Calculated properties

Compound  Space group  System  Theory  Remark  Result
the reaction CH3C(CH3)CH3* → CH3C(CH2)CH3* + H* on Ru(10-11)  -  -  harmonic transition-state theory on optB88-vdW//rev-vdW-DF2  the same calculation in rev-vdW-DF2 missed its lab check on barriers  log10(k<sub>f</sub>/s⁻¹) at 200 °C 12.6; log10(k<sub>f</sub>/s⁻¹) at 300 °C 12.7; log10(k<sub>f</sub>/s⁻¹) at 400 °C 12.7; log10 of the site-normalized backward rate constant in s⁻¹ at unit coverages, 300 °C 5.6
oxygen vacancy (V_O) in amorphous indium gallium oxide with In:Ga = 1:1  -  180-atom cell, configuration 8  HISS + transition-state theory with r2SCAN prefactors  a learned potential made the glass; not checked against measurements  activation energy for defect diffusion (charge +2, 100–400 °C) 1.80 eV; log10 of the frequency factor D<sub>0</sub> for diffusion in cm²/s, charge +2, 100–400 °C -1.8
isolated Cu adatom on Cu(111) carrying one S atom per four surface atoms  -  -  transition-state theory on PBEsol with r2SCAN+rVV10's prefactor  not checked against measurements; the added element's arrangement is assumed  jump rate per path along the easiest diffusion direction at 25 °C 11000 s⁻¹; jump rate per path along the easiest diffusion direction at 100 °C 630000 s⁻¹; jump rate per path along the easiest diffusion direction at 250 °C 6.7e+07 s⁻¹; jump rate per path along the easiest diffusion direction at 400 °C 8.9e+08 s⁻¹
cubic diamond (C)  -  nearest-neighbor C<sub>i</sub>–H<sub>i</sub> pair, charge +1, Cs symmetry, local vibrational mode: the highest of 6 found about its light atoms, mainly a stretch of C-H  HSE06 at r2SCAN's lattice  -  vibrational frequency in the harmonic approximation 3823 cm-1
gas-phase ligand-exchange reaction Rh(CH<sub>2</sub>CHCH<sub>2</sub>)(CO)<sub>2</sub> + AlH<sub>3</sub> → RhH(CO)<sub>2</sub> + AlH<sub>2</sub>(CH<sub>2</sub>CHCH<sub>2</sub>)  -  -  ωB97M-V//ωB97X-D3(BJ)  -  ratio of the Eckart tunneling-corrected to the uncorrected rate constant for the highest TS at 100 °C 1; ratio of the Eckart tunneling-corrected to the uncorrected rate constant for the highest TS at 200 °C 1; ratio of the Eckart tunneling-corrected to the uncorrected rate constant for the highest TS at 300 °C 1; ratio of the Eckart tunneling-corrected to the uncorrected rate constant for the highest TS at 400 °C 1
[PtCl5(H2O)]⁻ in aqueous solution  -  singlet state, octahedral geometry  ωB97M-V/SMD//B3LYP-D4 with no outer waters  -  E<sub>HOMO</sub> -9.880 eV; lowest virtual orbital energy ε<sub>L</sub> (possibly a diffuse state) -1.309 eV; continuum solvation energy -230.9 kJ mol⁻¹; dipole moment μ about the centre of mass 7.73 D
gas-phase fragmentation of the AlCl(OH)<sub>2</sub>⁻ anion to AlCl(OH)⁻ and neutral OH  -  -  ωB97M-V//ωB97X-D3(BJ)  not checked against measurements  0 K dissociation energy 3.79 eV
reaction Zr(N(CH3)2)2* → Zr(CH3NCH2)(N(CH3)2)* + H* on Si-terminated ZrSi2(021) (axes c < a < b)  -  -  RPBE//rev-vdW-DF2  this method puts whole depositions too far uphill  reaction energy at infinite separation of the adsorbed species -0.16 eV
the gas-phase dissociative ionization e⁻ + IrHCl → IrH + Cl⁺ + 2 e⁻  -  -  r2SCAN-D4//ωB97X-D3(BJ)  not checked against measurements  thermodynamic threshold (T = 0 K) 16.51 eV
clean TiN(100)  -  reaction [C6H5S]* + Ru(EtCp)2 → EtCp* + [C6H5S]Ru(EtCp) (Ru(EtCp)2 = bis(ethylcyclopentadienyl)ruthenium) at a full inhibitor layer of benzenethiol (bound by PhSH → C6H5S* + ½ H2; 2.8 per nm²), less one molecule per cell,, in-plane cell area 1.78 nm², pressure of the gas 10 Pa  transition-state theory on rev-vdW-DF2//r2SCAN+rVV10  not checked against measurements; a lower path may exist; from a constrained structure, not a true saddle; with estimated vibrations  log10 of the reactive sticking probability at 250 °C -28.3
a-Si<sub>3</sub>N<sub>4</sub> (4.3 F nm⁻², 4.3 NH nm⁻²)  -  etch step F2(g) → F (on a further H) + F (on a further N), with the surface's N-H parted, which frees HF (the first reaction of F2 near the Si-N back bond of (*N)3SiF), at a site with one N that starts bonded to Si at 1.74, Si at 1.77 and Si at 1.79 Å, 1.16 nm² cell  HSE06-D3(BJ)//r2SCAN+rVV10  its edge-sharing tetrahedra may be unusually reactive; one patch of a glass that a learned potential made; one site of one small amorphous model; the surface is metastable, as it has a lower form  calculated electronic band gap of the product-adsorbed thin slab, with surface states included 4.90 eV
gaseous IrI3  -  name: iridium triiodide  binary-encounter-Bethe (BEB) theory on Hartree-Fock orbitals with an ωB97M-V threshold  not checked against measurements; its ionization threshold is unsure; Hartree-Fock's electronic state may differ from DFT's; a ground state's spin is unsure  total electron ionization cross section at 10 eV 0.796 Å²; total electron ionization cross section at 12 eV 2.78 Å²; total electron ionization cross section at 15 eV 6.35 Å²; total electron ionization cross section at 20 eV 11.6 Å²; total electron ionization cross section at 30 eV 17.4 Å²; total electron ionization cross section at 50 eV 20.8 Å²
α-cristobalite SiO2(101) with 4.9 single silanols per nm²  -  C atom (in C3H10N, which has no bond to the surface; bonded to 3 H and N) of reacted HNEtMe (turned into C3H10N (with H from the slab, with no bond to the surface)), coverage 0.61 per nm²  HSE06 ΔSCF on r2SCAN+rVV10 geometries  not checked against measurements; other products may be lower  core-level C 1s binding-energy shift (relative to C bonded to 3 H and N in gaseous HNEtMe) 1.17 eV
alpha-AlF<sub>3</sub>(11-20)  -  reaction Al* + 3 F* + HNMe2(g) → Al vacancy + AlF2(NMe2)(g) + HF(g) at a top Al atom (originally bonded to 5 F), surface area of 1.39 nm² per cell  ωB97M-V//r2SCAN+rVV10  r2SCAN+rVV10 missed its lab check on which materials etch  overall reaction energy per removed atom 4.92 eV
the gas-phase reaction Y(OMe)3 + NH3 → Y(NH2)(OMe)2 + MeOH  -  -  transition-state theory on CCSD(T)//ωB97M-V  not checked against measurements; the saddle lies below the separated products; the reactants first form a complex; the barrier from the reactants' complex may be much higher  log10(k<sub>obs</sub>/s⁻¹) under pseudo-first-order conditions, 100 Pa co-reactant, 200 °C -1.8; log10(k<sub>obs</sub>/s⁻¹) under pseudo-first-order conditions, 100 Pa co-reactant, 300 °C -0.3; log10(k<sub>obs</sub>/s⁻¹) under pseudo-first-order conditions, 100 Pa co-reactant, 400 °C 0.8
complexation reaction [MoO<sub>2</sub>(OH)<sub>2</sub>(H<sub>2</sub>O)] + C<sub>4</sub>H<sub>6</sub>O<sub>6</sub> ⇌ [MoO<sub>2</sub>(C<sub>4</sub>H<sub>5</sub>O<sub>6</sub>)(OH)(H<sub>2</sub>O)] + H<sub>2</sub>O in aqueous medium  -  ligand, in any protonation state: L-tartrate  ωB97M-V/SMD//B3LYP-D4 with no outer waters  not checked against measurements, and ωB97M-V/SMD's mean absolute error on binding constants is 8.1 log units  common logarithm of the reaction equilibrium constant at 25 °C 2.3; ΔG°_rxn(25 °C) -12.9 kJ mol⁻¹
gas-phase dissociative electron attachment e⁻ + YHEt2 → YHEt⁻ + C2H5  -  -  ωB97M-V//ωB97X-D3(BJ)  not checked against measurements  thermodynamic threshold (T = 0 K) 2.04 eV
InGaZnO<sub>4</sub> (amorphous, low density, 5.53 g/cm³)  -  O vacancy holding one H (charge 0; as H on metal; the missing O was bonded to 3 In and 1 Ga; nearest metals Ga at 1.9 Å, In at 2.3 Å, In at 2.5 Å, In at 2.8 Å and In at 2.9 Å)  LAK on r2SCAN geometries  not checked against measurements; a learned potential made the glass; this form is never the stable one in HSE06  overall ESR hyperfine broadening from In, Ga and H nuclei (standard deviation σ) 586.9 mT; standard deviation of the complete electron paramagnetic resonance line shape from hyperfine coupling to all indium, gallium and hydrogen nuclei but the single largest contributor 4.4 mT; spin participation ratio (as a fraction of a cell of about 170 atoms) 0.027
amorphous In-Ga-Zn oxide (In:Ga:Zn = 1:3:2)  -  Zn atom (bonded to 4 O; 2.86 Å from the defect) at an O vacancy holding two H (charge +2; as one H on metal and a hydroxyl; the missing O was bonded to 2 Ga and 1 Zn; nearest metals Ga at 1.9 Å, Ga at 2.0 Å, Zn at 2.9 Å, Ga at 3.3 Å and Ga at 3.3 Å)  r²SCAN  such values missed their lab check; a learned potential made the glass  ⁶⁷Zn quadrupole coupling C_Q (eQV_zz/h) 34.0 MHz; asymmetry parameter η of the electric field gradient tensor 0.63
amorphous ternary oxide containing indium and zinc in a mole ratio of 1 to 3  -  In atom (bonded to 5 O; to 6 O without the defect; 2.67 Å from the defect) at interstitial H (charge -1; as H on metal; nearest metals Zn at 1.7 Å, Zn at 1.8 Å, In at 2.7 Å, Zn at 2.7 Å and Zn at 2.9 Å)  r²SCAN  such values missed their lab check, which had only other elements; a learned potential made the glass; usually not the lowest form at this charge  ¹¹⁵In quadrupolar coupling constant C_Q -267 MHz; asymmetry parameter η of the electric field gradient tensor 0.52
rutile TiO<sub>2</sub>  -  Sb<sub>Ti</sub> center, chemical potentials referenced to the elemental phases  r2SCAN with HSE06 band edges  not checked against measurements  defect formation energy E^f for a mid-gap Fermi level 4.74 eV; favoured charge state with the Fermi energy at the middle of the band gap 1 e
5-layer stack of WSe2 in AbA CaC AbA BaB AcA stacking  -  bottom-up stacking notation, uppercase anions  optB86b-vdW  not checked against measurements  distance between neighboring atomic planes at the interface of layers 1 and 2 from the bottom 3.199 Å; distance between neighboring atomic planes at the interface of layers 2 and 3 from the bottom 3.199 Å; distance between neighboring atomic planes at the interface of layers 3 and 4 from the bottom 3.188 Å; distance between neighboring atomic planes at the interface of layers 4 and 5 from the bottom 3.199 Å
diamond cubic Si  Fd-3m, cubic  Rh<sub>i</sub> center, net spin moment: 2 μB for charge +1, 1 μB for charge 0  r²SCAN  such values missed their lab check  0 K emission peak width (FWHM) for capture of a CBM electron by the +1 charge state 0.03 eV
Si(OEt)4 adsorbed on hydroxylated wurtzite ZnO(10-10), with 3.0 terminal OH, 3.0 bridging OH and 3.0 H2O per nm²  -  molecularly adsorbed at 0.75 per nm²  ωB97M-V//r2SCAN+rVV10  not checked against measurements  binding energy to the surface (negative if bound) -1.00 eV
Pca2_1 ZrO<sub>2</sub>:Ge with 6.25% Ge on the cation sublattice and 1.56% uncompensated O vacancies on the O sublattice  -  zero external stress, one Zr<sub>30</sub>Ge<sub>2</sub>O<sub>63</sub> SQS supercell, one domain, index 1 for the long axis and 3 for the polar axis, pointing along P relative to fluorite  r²SCAN  not checked against measurements  elastic stiffness coefficient c44 (Voigt notation) 76 GPa; elastic stiffness coefficient c55 (Voigt notation) 65 GPa; elastic stiffness coefficient c66 (Voigt notation) 100 GPa
scission of surface-bound Al(C<sub>2</sub>H<sub>5</sub>)<sub>2</sub> into surface-bound Al(C<sub>2</sub>H<sub>5</sub>) and C<sub>2</sub>H<sub>5</sub> on the Al/Co termination of CoAl(110)  -  -  r2SCAN+rVV10//rev-vdW-DF2  the same calculation in rev-vdW-DF2 missed its lab check; the slab's lower magnetic state isn't used  activation energy (E<sub>a</sub>) relative to the adsorbed reactant state 0.02 eV
gaseous RhH  -  name: rhodium monohydride  ωB97M-V//ωB97X-D3(BJ)  -  Rh 5s AO contribution to the excess-electron MO (optimized anion) 67 %; Rh 4d AO contribution to the excess-electron MO (optimized anion) 31 %; RMS orbital radius of the additional electron in the relaxed negative ion 2.2 Å
an extra In atom in amorphous Al2O3  -  Fermi level at mid-gap  PBEsol on r2SCAN geometries  not checked against measurements; a learned potential made the glass  stable charge state q 1 e
CuAl<sub>2</sub>  I4/mcm, tetragonal  Pt<sub>Al</sub> center, rich limits from the elemental reference phases or the onset of spontaneous vacancy formation, neglecting secondary compound phases  r²SCAN  not checked against measurements  solution energy of Pt under Cu-rich conditions, relative to bulk Pt -1.13 eV; solution energy of Pt under Al-rich conditions, relative to bulk Pt -0.90 eV
wurtzite AlN with Zn on 16.7% of the cation sites and Ti on 16.7% of the cation sites  -  (0001) film at -2% biaxial strain, one quasi-random Al32Zn8Ti8N48 cell  r2SCAN+rVV10  -  mean BEC of N perpendicular to c -2.67 e; Z*<sub>33</sub>(N), mean, with axis 3 along c -2.81 e
bare Ru(0001) against SiOCH (modelled by methylated amorphous SiO<sub>2</sub> with 2.8 Si-CH<sub>3</sub> and 1.4 OH per nm²)  -  initial uptake of tricarbonyl(2,3-dimethylbutadiene)ruthenium after the inhibitor aniline (100 Pa; a full layer wherever it stays), precursor supplied at 10 Pa  transition-state theory on optB88-vdW//r2SCAN+rVV10 (no better than guessing on published processes)  r2SCAN+rVV10 missed its lab check on sticking probabilities; first steps on ideal surfaces, not a film's selectivity; one patch of a glass that a learned potential made; the limits are for a further step that takes 1 s or no time; the slab may have a lower form; this approach missed its lab check on selectivity; uptake on Ru(0001) may be too high; uptake on SiOCH is rough  lower bound on the orders of magnitude by which uptake is faster on Ru(0001) than on SiOCH at 250 °C 9.7; lower bound on the orders of magnitude by which uptake is faster on Ru(0001) than on SiOCH at 350 °C 9.2; upper limit of log10(R_Ru(0001)/R_SiOCH) for uptake at 250 °C 11.5; upper limit of log10(R_Ru(0001)/R_SiOCH) for uptake at 350 °C 11.7
Ce-alloyed polar Pca2₁ ZrO<sub>2</sub> with Ce on 6.25% of cation sites  -  (001) film with ε<sub>xx</sub> = ε<sub>yy</sub> = -2% in the film plane, one quasirandom Zr<sub>30</sub>Ce<sub>2</sub>O<sub>64</sub> supercell, monodomain, index 1 for the long axis, index 3 for the polarization direction relative to fluorite  DFT-LDA  not checked against measurements  elastic stiffness coefficient c11 (Voigt notation) 443 GPa; elastic stiffness coefficient c22 (Voigt notation) 394 GPa; elastic stiffness coefficient c33 (Voigt notation) 408 GPa; elastic stiffness coefficient c23 (Voigt notation) 155 GPa; elastic stiffness coefficient c13 (Voigt notation) 156 GPa; elastic stiffness coefficient c12 (Voigt notation) 209 GPa